First-principles data

crystal  system  theory  remark  result
OH⁻ + Ir(OH)₂ fragmentation channel in DEA to gaseous Ir(OH)₃  -  CCSD(T)//ωB97X-D3(BJ)  not checked against measurements; a ground state's spin is unsure  thermodynamic energy threshold E_thr at 0 K 1.47 eV
GaN (gallium mononitride)  nickel dopant on a gallium site (NiGa), charge 0, spin 3/2, about C3v symmetry, nucleus: Ga with 4 N at 1.94 to 1.96 Å, 3.17 Å from the atom with the most spin, mean of 3 alike, the higher in isotropic coupling's size of 2 such  PBEsol on HSE06 geometries  -  nuclear quadrupole coupling constant (NQCC) of gallium-69 3.38 MHz; integrated spin magnetization in the atom's Voronoi volume 0.008 electrons